DFT results

compound; symmetry; system; functional; remark; formation enthalpy [eV per atom]
Zr₂ZnAl; P4/mmm, no. 123; -; HSE06 hybrid DFT; -; -0.38
AgInTeSe; P1, no. 1; P1 order with 58% unlike pairs; DFT (PBEsol); -; -0.29
ZnPb4S2Se3; I-4m2; -; DFT (PBEsol); -; -0.32
ordered In₀.₂₅Al₀.₇₅Sb₀.₇₅As₀.₂₅; P3m1, no. 156; -; HSE06 hybrid DFT; doubtful: it includes the strain energy of another functional's geometry; -0.29
V₂MoCrN₄; P6̄m2, no. 187; -; RPA@r2SCAN; -; -0.77
ordered Mo₀.₅W₀.₅Ir₃Ge₄; R3, no. 146; -; DFT (PBEsol); -; -0.14
Zr₃HfCN₃; P4/mmm, no. 123; -; DFT (PBEsol); -; -1.73
Ta4TiVFe2; P4/mmm; -; HSE06 hybrid DFT; doubtful: it includes the strain energy of another functional's geometry; 0.15
PtCo₂PdNi₄; Pmmm, no. 47; -; DFT-LDA; -; 0.02
YSc₃Sb₃Te; Imma, no. 74; -; r2SCAN meta-GGA; -; -1.25
Hg₂SnS₂Te; P3m1, no. 156; -; PET-MAD-S 1.6 (machine-learned potential); -; -0.16
Cu₂ScInO₄; R3̄m, no. 166; -; r2SCAN+D3(BJ)-ATM; -; -1.97
Nb2WMoO8; Cmmm; -; r2SCAN meta-GGA; -; -2.39
Mg₃Zn₄Te₇; Cm, no. 8; -; HSE06 hybrid DFT; -; -0.79
RuCo₅; P6̄2m, no. 189; -; HSE06 hybrid DFT; doubtful: it includes the strain energy of another functional's geometry; 0.16
Ti₂Ag₃; P4/nmm, no. 129; -; SCAN+rVV10; doubtful: it includes the strain energy of another functional's geometry; -0.04